Relaxed structures from a DFT study of these cases:
- a Se vacancy with added 2 F near the interface of amorphous Al2O3 on monolayer WSe2
- a Se vacancy near the interface of amorphous Al2O3 on monolayer WSe2

They can include metastable forms and reference structures, such as a clean host or a free molecule. Learned potentials proposed many of the starting structures, and made any amorphous part.

A periodic cell (Al64F2H8O100Se31W16, charge -1, net moment 1 μB), relaxed in r2SCAN+rVV10:
221
Lattice="13.1978 0 0 0 11.4296 0 0 0 19.3007" pbc="T T T"
Se 9.927 0.813 1.448
Se 8.239 3.676 1.415
Se 8.249 9.333 1.429
Se 3.311 0.765 1.535
Se 6.614 0.757 1.47
Se 1.678 3.625 1.548
Se 4.964 3.615 1.516
Se 11.639 3.708 1.493
Se 0.037 6.508 1.504
Se 3.314 6.477 1.505
Se 6.6 6.482 1.476
Se 9.91 6.506 1.499
Se 4.955 9.35 1.503
Se 1.677 9.351 1.529
Se 11.591 9.354 1.465
Se 0.021 0.724 1.553
W 9.924 2.787 3.018
W 6.663 2.666 3.144
W 8.251 5.532 3.144
W 6.623 8.383 3.14
W 9.915 8.422 3.125
W 8.286 11.211 3.081
W 11.52 11.216 3.136
W 0.005 2.671 3.194
W 3.327 2.667 3.203
W 1.669 5.545 3.188
W 4.973 5.534 3.169
W 11.586 5.573 3.165
W 0.01 8.392 3.175
W 3.328 8.373 3.178
W 1.671 11.243 3.214
W 4.989 11.252 3.18
F 9.856 0.333 4.327
Se 6.711 0.764 4.806
Se 13.146 0.758 4.829
Se 5.014 3.616 4.834
Se 8.334 3.584 4.798
Se 11.519 3.638 4.799
Se 6.628 6.485 4.827
Se 9.902 6.519 4.798
Se 1.67 9.317 4.843
Se 4.99 9.335 4.832
Se 8.274 9.352 4.782
Se 11.54 9.353 4.827
Se 3.341 0.767 4.872
Se 1.66 3.628 4.861
Se 0.012 6.492 4.858
Se 3.33 6.471 4.852
F 10.532 1.506 6.192
H 1.566 8.283 7.206
H 1.814 11.358 7.3
H 9.698 6.248 7.429
Al 10.655 0.594 7.569
H 7.608 8.546 7.74
O 9.867 10.346 7.72
O 7.119 9.383 7.82
O 12.414 0.607 7.858
O 1.619 10.607 7.881
O 1.534 2.133 7.951
O 9.623 5.455 7.965
O 1.497 7.716 7.991
O 4.4 7.516 8.11
O 7.036 6.137 8.165
O 12.172 6.116 8.335
O 12.316 9.056 8.292
O 6.772 0.466 8.35
O 4.441 1.942 8.439
O 7.241 3.395 8.376
O 11.908 3.364 8.417
Al 8.219 10.94 8.447
O 9.282 1.094 8.491
Al 13.095 2.172 8.525
Al 5.487 8.95 8.514
O 4.561 4.737 8.551
O 4.382 10.313 8.643
Al 5.542 3.295 8.75
Al 13.017 7.491 8.725
Al 13.131 10.627 8.738
Al 8.113 4.975 8.842
Al 11.112 4.828 8.862
Al 5.53 6.319 8.918
Al 5.216 0.422 9.029
Al 2.898 7.36 9.022
Al 10.761 9.585 9.044
Al 2.762 2.011 9.108
Al 8.436 2.371 9.211
Al 2.616 10.294 9.413
O 9.483 3.749 9.586
O 2.428 5.879 9.824
O 6.084 8.018 9.854
O 10.034 8.308 9.936
O 11.661 10.875 9.905
O 2.877 0.494 10.069
O 0.945 10.067 10.104
Al 3.728 4.647 10.188
O 3.08 8.66 10.238
O 8.519 10.483 10.167
O 0.115 1.74 10.298
O 2.611 3.217 10.431
O 0.21 7.45 10.501
O 5.442 3.376 10.57
O 7.878 1.768 10.737
O 7.748 5.046 10.694
O 10.823 5.542 10.687
O 5.049 5.917 10.674
O 5.27 0.611 10.777
Al 1.146 6.014 11.113
Al 12.103 0.685 11.189
Al 8.74 8.975 11.156
O 0.223 4.482 11.296
Al 9.398 4.481 11.276
Al 10.912 7.296 11.317
Al 8.724 0.302 11.49
Al 1.048 2.818 11.526
Al 5.92 7.683 11.536
Al 0.126 9.262 11.453
Al 6.282 1.814 11.613
Al 6.17 4.751 11.61
Al 3.687 0.59 11.706
O 10.401 0.939 11.733
O 11.654 8.845 11.904
O 9.262 7.451 11.981
Al 3.144 8.637 12.029
O 7.088 8.923 12.058
O 10.599 3.497 12.197
Al 11.885 4.74 12.206
O 12.831 10.86 12.34
O 3.769 10.34 12.439
O 2.211 6.234 12.455
O 7.231 0.411 12.628
O 2.061 1 12.606
O 1.474 8.864 12.599
O 9.246 10.09 12.553
O 12.732 1.875 12.719
O 6.762 3.306 12.691
O 6.605 6.365 12.668
O 11.836 6.475 12.712
O 4.556 7.802 12.678
O 4.499 1.886 12.832
O 1.975 3.471 13.077
O 4.677 4.78 13.067
O 8.908 5.128 13.153
Al 8.271 6.769 13.175
Al 10.994 10.012 13.17
Al 10.768 1.947 13.266
Al 0.503 0.53 13.528
Al 7.568 9.682 13.624
Al 2.809 5.141 13.706
O 8.901 2.223 13.821
Al 5.179 6.481 13.84
Al 2.927 1.971 13.928
Al 8.122 3.79 13.926
O 12.388 4.298 13.857
Al 5.378 3.23 13.958
O 10.975 0.094 14.133
Al 7.701 1.008 14.203
Al 4.126 10.38 14.165
Al 11.973 7.114 14.327
Al 1.355 9.006 14.333
Al 0.66 3.57 14.379
O 8.078 8.042 14.389
O 11.128 8.716 14.485
O 5.755 9.97 14.663
O 0.684 10.583 14.778
O 3.523 0.467 14.907
O 1.147 1.898 14.901
O 6.724 4.336 14.897
O 3.734 6.222 14.858
O 3.055 9.117 14.896
O 8.114 10.87 14.853
O 6.323 1.822 14.974
O 11.152 2.35 15.034
O 3.85 3.206 14.99
O 1.587 4.941 15.031
O 0.384 7.685 14.993
Al 11.392 4.094 15.35
O 11.278 5.978 15.506
O 6.023 6.968 15.494
Al 10.828 0.688 15.802
O 9.568 4.219 15.92
Al 7.745 7.66 16.13
Al 10.746 8.98 16.22
O 12.989 3.655 16.257
O 9.117 1.227 16.425
Al 4.566 6.455 16.373
Al 5.95 10.168 16.436
O 12.443 0.575 16.607
Al 6.798 4.734 16.597
O 9.589 7.736 16.605
O 10.115 10.516 16.649
Al 0.391 10.619 16.601
Al 8.419 10.931 16.602
Al 3.408 0.541 16.679
Al 6.266 1.785 16.744
Al 0.497 1.908 16.687
Al 3.809 3.502 16.744
Al 1.079 4.855 16.707
Al 9.84 5.962 16.695
Al 3.215 8.987 16.708
Al 0.377 7.848 16.815
O 7.952 6.004 16.929
O 7.357 9.232 16.875
Al 9.135 2.855 17.007
O 5.022 4.822 17.026
O 12.344 9.11 16.967
O 4.257 10.408 17.016
O 6.776 0.171 17.131
O 1.707 0.539 17.127
O 1.535 9.208 17.064
O 4.517 1.896 17.206
O 7.329 3.135 17.286
O 2.206 3.656 17.355
O 3.919 7.621 17.403
O 0.582 6.3 17.491
O 10.736 5.48 18.136
O 10.42 2.889 18.183
H 11.648 5.796 18.175
H 10.621 3.849 18.346
O 13.032 2.287 18.41
H 12.036 2.46 18.365
H 0.253 2.989 18.931

A periodic cell (Al64F2H8O100Se31W16, charge -1, net moment 1 μB), relaxed in r2SCAN+rVV10:
221
Lattice="13.1978 0 0 0 11.4296 0 0 0 19.3007" pbc="T T T"
Se 7.725 1.197 1.326
Se 9.432 9.662 1.334
Se 1.225 1.161 1.438
Se 4.461 1.18 1.407
Se 7.816 6.824 1.441
Se 4.5 6.851 1.44
Se 2.831 9.732 1.435
Se 6.131 9.706 1.391
Se 12.758 9.769 1.43
Se 11.056 1.136 1.452
Se 2.844 4.037 1.452
Se 6.153 4.023 1.455
Se 9.472 4.024 1.509
Se 12.729 4.074 1.5
Se 1.191 6.893 1.484
Se 11.103 6.887 1.497
W 9.317 0.15 2.935
W 6.12 0.216 3.033
W 2.856 0.216 3.105
W 12.772 0.254 3.076
W 7.809 3.037 3.11
W 11.133 3.033 3.119
W 1.201 3.071 3.122
W 4.492 3.064 3.108
W 2.859 5.929 3.13
W 6.155 5.922 3.122
W 1.183 8.818 3.125
W 4.491 8.768 3.08
W 7.803 8.759 3.057
W 11.09 8.827 3.098
W 9.454 5.913 3.158
W 12.747 5.949 3.169
F 11.506 1.334 4.322
Se 7.791 1.106 4.701
Se 6.149 9.744 4.704
Se 9.429 9.801 4.701
Se 1.205 1.164 4.775
Se 4.52 1.151 4.76
Se 9.475 3.944 4.8
Se 2.852 4.013 4.794
Se 6.159 4.003 4.778
Se 12.744 4.004 4.813
Se 1.212 6.91 4.791
Se 4.514 6.885 4.782
Se 7.797 6.895 4.79
Se 11.087 6.929 4.81
Se 2.866 9.739 4.77
Se 12.706 9.816 4.773
F 10.075 1.244 6.146
H 1.285 7.548 7.073
H 1.497 11.251 7.262
H 9.386 6.204 7.481
Al 10.343 0.472 7.587
O 12.116 0.502 7.8
H 7.309 8.426 7.778
O 6.82 9.264 7.849
O 9.546 10.229 7.766
O 1.309 10.517 7.862
O 1.222 2.083 7.966
O 9.312 5.385 7.977
O 1.193 7.578 8.041
O 4.083 7.403 8.146
O 6.715 6.026 8.159
O 6.467 0.363 8.344
O 11.883 5.988 8.349
O 11.99 8.929 8.304
O 4.128 1.836 8.449
O 11.559 3.238 8.386
O 6.933 3.29 8.388
O 8.99 0.985 8.537
Al 12.774 2.071 8.508
Al 5.184 8.836 8.541
Al 7.909 10.831 8.47
O 4.25 4.626 8.572
O 4.08 10.202 8.642
Al 12.709 7.375 8.749
Al 12.821 10.511 8.697
Al 5.233 3.186 8.762
Al 7.801 4.877 8.846
Al 10.796 4.716 8.862
Al 5.218 6.203 8.931
Al 4.91 0.315 9.026
Al 2.446 1.907 9.12
Al 2.592 7.238 9.077
Al 10.453 9.469 9.068
Al 8.13 2.268 9.224
Al 2.299 10.184 9.388
O 9.171 3.656 9.585
O 2.145 5.757 9.892
O 5.787 7.904 9.874
O 11.354 10.79 9.876
O 9.707 8.2 9.956
O 2.559 0.378 10.067
O 0.626 9.945 10.075
Al 3.438 4.516 10.225
O 8.18 10.377 10.193
O 12.988 1.642 10.289
O 2.771 8.565 10.253
O 2.306 3.093 10.462
O 13.113 7.34 10.518
O 5.123 3.276 10.586
O 7.437 4.944 10.704
O 10.51 5.438 10.696
O 4.753 5.812 10.693
O 4.955 0.51 10.776
O 7.561 1.673 10.751
Al 0.836 5.899 11.148
Al 11.789 0.577 11.179
Al 8.406 8.866 11.173
Al 9.085 4.378 11.283
O 13.103 4.369 11.308
Al 10.586 7.188 11.335
Al 13.019 9.155 11.446
Al 8.403 0.198 11.501
Al 0.728 2.705 11.533
Al 5.963 1.706 11.627
Al 5.866 4.646 11.627
Al 5.601 7.56 11.552
Al 3.37 0.484 11.705
O 10.086 0.825 11.735
O 11.342 8.741 11.899
O 8.94 7.343 12.001
Al 2.84 8.556 12.039
O 6.761 8.808 12.082
O 10.282 3.387 12.201
Al 11.57 4.63 12.218
O 12.528 10.755 12.322
O 1.861 6.121 12.514
O 3.467 10.241 12.453
O 6.908 0.308 12.636
O 1.746 0.887 12.61
O 1.166 8.766 12.601
O 8.923 9.977 12.569
O 12.42 1.767 12.72
O 6.445 3.2 12.705
O 6.286 6.25 12.693
O 11.513 6.365 12.726
O 4.231 7.688 12.689
O 4.186 1.779 12.84
O 1.653 3.356 13.094
O 4.353 4.671 13.08
O 8.593 5.017 13.168
Al 7.952 6.657 13.196
Al 10.671 9.891 13.174
Al 10.454 1.833 13.266
Al 0.186 0.411 13.527
Al 7.245 9.566 13.645
Al 2.483 5.021 13.738
O 8.584 2.11 13.83
Al 2.608 1.859 13.932
Al 7.805 3.678 13.941
O 12.069 4.188 13.873
Al 4.851 6.37 13.857
Al 5.058 3.123 13.971
O 10.667 11.405 14.129
Al 7.378 0.898 14.212
Al 3.811 10.271 14.181
Al 11.658 6.99 14.345
Al 1.039 8.881 14.336
Al 0.338 3.449 14.393
O 7.756 7.93 14.408
O 10.811 8.594 14.488
O 5.438 9.857 14.681
O 0.362 10.457 14.778
O 3.208 0.359 14.914
O 0.823 1.776 14.908
O 6.405 4.223 14.914
O 3.412 6.103 14.881
O 2.736 9.007 14.909
O 7.791 10.763 14.865
O 6.004 1.714 14.988
O 10.834 2.231 15.035
O 3.525 3.098 15
O 0.069 7.562 15.007
O 1.263 4.811 15.065
Al 11.071 3.974 15.365
O 10.961 5.859 15.53
O 5.696 6.863 15.512
Al 10.508 0.565 15.799
O 9.249 4.103 15.934
Al 7.42 7.547 16.146
Al 10.423 8.858 16.223
O 12.659 3.525 16.283
O 8.805 1.11 16.441
Al 4.245 6.34 16.394
Al 5.632 10.056 16.454
O 12.121 0.442 16.601
Al 6.477 4.615 16.615
O 9.264 7.619 16.612
O 9.795 10.397 16.642
Al 0.068 10.488 16.602
Al 8.1 10.818 16.614
Al 3.089 0.426 16.684
Al 0.172 1.772 16.69
Al 0.744 4.727 16.737
Al 9.512 5.847 16.712
Al 2.891 8.873 16.723
Al 5.948 1.675 16.759
Al 3.479 3.389 16.756
Al 0.052 7.722 16.831
O 7.625 5.889 16.942
O 7.041 9.123 16.89
Al 8.828 2.737 17.021
O 4.7 4.704 17.043
O 12.019 8.983 16.972
O 3.937 10.294 17.026
O 6.456 0.061 17.148
O 1.388 0.408 17.125
O 1.21 9.082 17.083
O 4.195 1.784 17.208
O 7.021 3.02 17.303
O 1.879 3.533 17.382
O 3.586 7.503 17.421
O 0.234 6.173 17.517
O 10.149 2.772 18.165
O 10.383 5.384 18.174
H 11.294 5.707 18.196
H 11.709 2.273 18.348
H 10.345 3.732 18.331
O 12.708 2.103 18.422
H 13.078 2.869 18.889

A periodic cell (Al64F2H8O100Se31W16, charge -1, net moment 1 μB), relaxed in r2SCAN+rVV10:
221
Lattice="13.1978 0 0 0 11.4296 0 0 0 19.3007" pbc="T T T"
Se 9.923 0.812 1.44
Se 8.235 3.675 1.407
Se 8.245 9.332 1.42
Se 0.017 0.722 1.546
Se 3.307 0.764 1.526
Se 6.61 0.756 1.462
Se 1.674 3.623 1.541
Se 4.96 3.614 1.508
Se 11.636 3.706 1.485
Se 0.033 6.507 1.496
Se 3.31 6.476 1.497
Se 6.596 6.481 1.468
Se 9.906 6.504 1.491
Se 1.673 9.349 1.52
Se 4.951 9.348 1.495
Se 11.587 9.353 1.457
W 9.921 2.786 3.01
W 6.659 2.664 3.136
W 8.247 5.53 3.136
W 6.62 8.382 3.132
W 9.911 8.42 3.117
W 8.282 11.21 3.072
W 11.515 11.214 3.128
W 0.001 2.669 3.186
W 3.323 2.665 3.195
W 1.665 5.544 3.18
W 4.969 5.532 3.161
W 11.582 5.572 3.157
W 0.006 8.391 3.167
W 3.324 8.372 3.17
W 1.668 11.241 3.205
W 4.985 11.251 3.172
F 9.85 0.333 4.319
Se 6.706 0.762 4.797
Se 13.142 0.756 4.82
Se 5.011 3.615 4.825
Se 8.33 3.582 4.789
Se 11.515 3.636 4.791
Se 0.008 6.491 4.85
Se 3.326 6.47 4.844
Se 6.624 6.484 4.819
Se 9.898 6.517 4.789
Se 1.666 9.315 4.835
Se 4.987 9.334 4.824
Se 8.27 9.351 4.774
Se 11.535 9.352 4.819
Se 3.337 0.765 4.864
Se 1.656 3.627 4.853
F 10.544 1.496 6.185
H 1.573 8.28 7.202
H 1.83 11.338 7.284
H 9.708 6.241 7.421
Al 10.666 0.586 7.563
H 7.618 8.538 7.733
O 9.877 10.339 7.713
O 7.129 9.376 7.813
O 12.425 0.6 7.851
O 1.544 2.13 7.944
O 1.631 10.596 7.874
O 9.632 5.448 7.957
O 1.506 7.707 7.982
O 4.41 7.509 8.102
O 7.045 6.13 8.157
O 6.782 0.458 8.343
O 12.181 6.108 8.328
O 12.326 9.048 8.285
O 4.451 1.935 8.432
O 7.251 3.388 8.368
O 11.916 3.356 8.409
Al 8.229 10.933 8.44
O 9.292 1.087 8.483
Al 13.105 2.166 8.518
O 4.571 4.73 8.545
Al 5.497 8.943 8.508
O 4.392 10.306 8.636
Al 5.552 3.289 8.743
Al 13.027 7.484 8.717
Al 13.141 10.62 8.73
Al 8.122 4.968 8.834
Al 11.121 4.82 8.854
Al 5.54 6.312 8.911
Al 5.226 0.415 9.022
Al 2.907 7.353 9.014
Al 10.772 9.578 9.037
Al 2.772 2.005 9.101
Al 8.447 2.364 9.203
Al 2.627 10.287 9.407
O 9.493 3.742 9.579
O 2.438 5.873 9.816
O 6.093 8.011 9.847
O 10.044 8.301 9.928
O 11.671 10.868 9.897
O 2.887 0.487 10.062
O 0.955 10.061 10.097
Al 3.738 4.64 10.181
O 3.09 8.652 10.231
O 8.529 10.477 10.159
O 0.125 1.734 10.291
O 2.622 3.211 10.425
O 0.219 7.443 10.493
O 5.453 3.369 10.564
O 7.889 1.761 10.73
O 7.758 5.04 10.687
O 10.833 5.536 10.68
O 5.058 5.91 10.667
O 5.28 0.604 10.77
Al 1.155 6.007 11.106
Al 8.75 8.969 11.149
Al 12.113 0.678 11.182
O 0.233 4.475 11.289
Al 9.407 4.474 11.269
Al 10.922 7.289 11.31
Al 0.136 9.255 11.446
Al 8.734 0.295 11.483
Al 1.058 2.811 11.519
Al 5.93 7.676 11.529
Al 6.292 1.808 11.605
Al 6.18 4.744 11.603
Al 3.697 0.584 11.7
O 10.411 0.932 11.726
O 11.663 8.838 11.897
O 9.272 7.444 11.974
Al 3.154 8.63 12.022
O 7.098 8.916 12.051
O 10.608 3.49 12.19
Al 11.895 4.734 12.198
O 12.84 10.853 12.334
O 2.221 6.227 12.447
O 3.778 10.333 12.432
O 9.256 10.083 12.546
O 7.241 0.405 12.62
O 2.07 0.993 12.599
O 1.484 8.857 12.592
O 12.742 1.869 12.712
O 6.772 3.299 12.684
O 6.614 6.358 12.661
O 11.845 6.468 12.705
O 4.566 7.795 12.671
O 4.509 1.88 12.826
O 1.984 3.464 13.07
O 4.687 4.774 13.06
O 8.918 5.121 13.145
Al 8.28 6.762 13.168
Al 11.004 10.005 13.163
Al 10.777 1.941 13.259
Al 0.513 0.523 13.521
Al 7.579 9.676 13.617
Al 2.819 5.134 13.699
O 8.911 2.216 13.814
O 12.397 4.292 13.849
Al 5.189 6.474 13.833
Al 2.936 1.964 13.921
Al 8.133 3.784 13.92
Al 5.388 3.224 13.951
O 10.985 0.087 14.125
Al 7.71 1.001 14.196
Al 4.135 10.373 14.158
Al 11.983 7.107 14.32
Al 1.365 9 14.326
Al 0.669 3.563 14.372
O 8.087 8.036 14.382
O 11.138 8.71 14.477
O 5.764 9.964 14.656
O 0.694 10.576 14.771
O 8.124 10.864 14.846
O 3.533 0.461 14.901
O 1.156 1.891 14.894
O 6.734 4.329 14.89
O 3.744 6.215 14.85
O 3.064 9.111 14.889
O 6.332 1.815 14.966
O 11.162 2.343 15.027
O 3.859 3.2 14.983
O 1.596 4.934 15.024
O 0.393 7.678 14.987
Al 11.401 4.088 15.342
O 11.288 5.971 15.498
O 6.032 6.962 15.487
Al 10.837 0.681 15.795
O 9.577 4.212 15.912
Al 7.754 7.654 16.123
O 12.998 3.649 16.249
Al 10.756 8.974 16.213
O 9.126 1.22 16.419
Al 4.575 6.449 16.366
Al 5.959 10.161 16.429
O 12.453 0.569 16.6
Al 6.807 4.728 16.59
O 9.598 7.73 16.597
O 10.124 10.51 16.641
Al 0.4 10.613 16.594
Al 8.428 10.925 16.594
Al 3.417 0.535 16.672
Al 6.276 1.779 16.737
Al 0.506 1.902 16.68
Al 3.819 3.496 16.737
Al 1.089 4.849 16.7
Al 9.849 5.956 16.688
Al 3.224 8.981 16.701
Al 0.386 7.842 16.808
O 7.961 5.997 16.922
O 7.366 9.226 16.867
Al 9.145 2.849 16.999
O 5.031 4.816 17.019
O 12.354 9.103 16.96
O 4.266 10.402 17.009
O 6.785 0.164 17.124
O 1.716 0.533 17.121
O 1.544 9.202 17.058
O 4.527 1.889 17.199
O 7.338 3.129 17.278
O 2.216 3.65 17.348
O 3.929 7.614 17.396
O 0.592 6.294 17.484
O 10.744 5.474 18.129
O 10.429 2.884 18.176
H 11.656 5.791 18.169
H 10.629 3.844 18.337
O 13.04 2.283 18.403
H 12.044 2.458 18.357
H 0.263 2.984 18.923

A periodic cell (Al64F2H8O100Se31W16), relaxed in r2SCAN+rVV10:
221
Lattice="13.1978 0 0 0 11.4296 0 0 0 19.3007" pbc="T T T"
Se 10.956 1.016 1.343
Se 1.096 1.004 1.436
Se 7.65 1.018 1.413
Se 5.998 9.58 1.435
Se 9.291 9.596 1.403
Se 12.631 9.587 1.411
Se 4.346 1.022 1.456
Se 2.702 3.877 1.476
Se 6.007 3.874 1.474
Se 9.302 3.914 1.478
Se 12.582 3.945 1.501
Se 1.053 6.732 1.488
Se 4.356 6.709 1.462
Se 7.666 6.723 1.46
Se 10.962 6.758 1.498
Se 2.703 9.582 1.462
W 9.328 0.079 3.025
W 12.604 0.074 3.021
W 2.705 0.064 3.133
W 6.008 0.066 3.099
W 1.033 2.91 3.126
W 4.352 2.916 3.139
W 7.681 2.907 3.124
W 10.946 2.891 3.062
W 2.706 5.776 3.148
W 6.016 5.782 3.139
W 1.045 8.647 3.135
W 4.358 8.621 3.114
W 7.664 8.646 3.103
W 10.956 8.69 3.104
W 9.311 5.792 3.155
W 12.598 5.805 3.177
F 11.019 0.981 4.141
Se 7.697 0.987 4.747
Se 9.314 9.66 4.739
Se 0.992 1.004 4.768
Se 4.368 1.007 4.798
Se 9.343 3.833 4.789
Se 12.552 3.823 4.798
Se 2.684 3.855 4.809
Se 6.024 3.863 4.8
Se 1.058 6.741 4.819
Se 4.366 6.726 4.803
Se 7.66 6.755 4.806
Se 10.947 6.791 4.819
Se 2.716 9.581 4.79
Se 6.006 9.595 4.761
Se 12.575 9.671 4.768
F 10.096 1.361 6.18
H 1.555 11.2 7.217
H 1.274 8.441 7.386
H 9.44 6.272 7.491
Al 10.387 0.539 7.598
O 9.592 10.29 7.73
O 12.167 0.544 7.763
H 7.354 8.448 7.815
O 6.874 9.295 7.835
O 1.349 10.478 7.827
O 1.267 2.104 7.92
O 9.355 5.43 7.944
O 1.223 7.685 7.992
O 6.754 6.076 8.128
O 4.129 7.464 8.108
O 6.499 0.391 8.29
O 11.596 3.274 8.348
O 11.931 6.023 8.313
O 12.031 8.979 8.279
O 4.172 1.887 8.412
O 6.974 3.338 8.358
O 9.022 1.029 8.539
Al 12.823 2.116 8.48
O 4.288 4.678 8.533
Al 5.228 8.889 8.525
Al 7.949 10.878 8.45
O 4.114 10.251 8.616
Al 5.274 3.239 8.741
Al 12.743 7.417 8.722
Al 12.848 10.564 8.694
Al 10.838 4.755 8.84
Al 7.84 4.927 8.821
Al 5.257 6.257 8.906
Al 4.95 0.364 8.992
Al 2.626 7.304 9.019
Al 10.485 9.519 9.041
Al 2.49 1.959 9.082
Al 8.169 2.324 9.211
Al 2.345 10.229 9.394
O 9.214 3.709 9.56
O 2.146 5.821 9.807
O 11.382 10.851 9.842
O 5.824 7.942 9.851
O 9.746 8.243 9.922
O 2.593 0.433 10.033
O 0.663 10.003 10.061
Al 3.448 4.587 10.172
O 2.812 8.608 10.227
O 8.223 10.419 10.166
O 13.029 1.687 10.255
O 2.335 3.156 10.413
O 13.12 7.384 10.496
O 5.164 3.317 10.555
O 4.991 0.552 10.742
O 7.591 1.716 10.725
O 7.469 4.99 10.673
O 10.553 5.485 10.668
O 4.766 5.854 10.661
Al 0.865 5.948 11.104
Al 8.449 8.91 11.149
Al 11.825 0.632 11.16
Al 9.122 4.434 11.261
O 13.139 4.416 11.279
Al 10.633 7.234 11.307
Al 13.052 9.201 11.428
Al 8.438 0.244 11.476
Al 0.768 2.752 11.501
Al 5.64 7.613 11.533
Al 5.992 1.752 11.598
Al 5.89 4.69 11.597
Al 3.409 0.527 11.677
O 10.12 0.874 11.711
O 11.373 8.793 11.873
O 8.982 7.386 11.97
Al 2.874 8.583 12.015
O 6.802 8.855 12.055
O 10.317 3.435 12.177
Al 11.607 4.675 12.194
O 12.566 10.803 12.293
O 1.927 6.157 12.447
O 3.497 10.28 12.419
O 8.958 10.023 12.545
O 6.942 0.351 12.608
O 1.786 0.935 12.575
O 1.2 8.797 12.574
O 12.457 1.813 12.686
O 6.481 3.245 12.676
O 6.323 6.296 12.66
O 11.551 6.41 12.704
O 4.272 7.735 12.67
O 4.226 1.821 12.807
O 1.696 3.401 13.06
O 4.396 4.715 13.058
O 8.629 5.063 13.139
Al 10.486 1.88 13.243
Al 7.99 6.705 13.166
Al 10.701 9.934 13.153
Al 0.227 0.456 13.494
Al 7.284 9.613 13.619
Al 2.528 5.069 13.699
O 8.62 2.154 13.811
O 12.107 4.23 13.849
Al 4.894 6.414 13.832
Al 2.651 1.903 13.9
Al 5.097 3.167 13.946
Al 7.836 3.721 13.899
O 10.701 0.02 14.103
Al 3.849 10.312 14.147
Al 7.41 0.943 14.182
Al 11.695 7.032 14.323
Al 1.077 8.925 14.308
Al 0.382 3.495 14.357
O 7.797 7.975 14.382
O 10.848 8.636 14.464
O 5.475 9.902 14.652
O 0.401 10.501 14.747
O 7.827 10.811 14.84
O 3.245 0.401 14.881
O 0.856 1.818 14.873
O 6.449 4.264 14.888
O 3.45 6.149 14.853
O 2.774 9.05 14.88
O 6.039 1.757 14.963
O 10.875 2.272 15.016
O 3.563 3.137 14.974
O 1.302 4.86 15.026
O 0.11 7.604 14.98
Al 11.116 4.017 15.342
O 11.009 5.903 15.518
O 5.739 6.904 15.486
Al 10.542 0.602 15.773
O 9.302 4.148 15.924
Al 7.459 7.59 16.12
Al 10.461 8.898 16.198
O 12.708 3.565 16.263
O 8.85 1.15 16.43
Al 4.286 6.383 16.366
Al 5.668 10.101 16.424
Al 3.127 0.472 16.649
O 12.153 0.471 16.574
Al 0.194 1.801 16.641
Al 6.523 4.656 16.587
O 9.303 7.659 16.594
O 9.829 10.434 16.622
Al 0.106 10.524 16.568
Al 8.136 10.86 16.587
Al 5.988 1.719 16.732
Al 3.525 3.438 16.728
Al 0.792 4.779 16.702
Al 9.553 5.888 16.691
Al 2.931 8.915 16.692
Al 0.091 7.762 16.801
O 7.666 5.932 16.923
O 12.058 9.023 16.949
O 7.076 9.165 16.866
Al 8.876 2.779 16.995
O 4.748 4.749 17.019
O 3.973 10.339 17.001
O 6.494 0.104 17.129
O 1.424 0.456 17.093
O 1.249 9.123 17.058
O 4.234 1.829 17.188
O 7.066 3.061 17.285
O 1.937 3.615 17.373
O 3.631 7.548 17.397
O 0.267 6.215 17.493
O 10.195 2.817 18.154
O 10.418 5.423 18.166
H 11.336 5.728 18.157
H 11.748 2.33 18.308
H 10.385 3.783 18.306
O 12.745 2.131 18.391
H 13.141 2.909 18.811
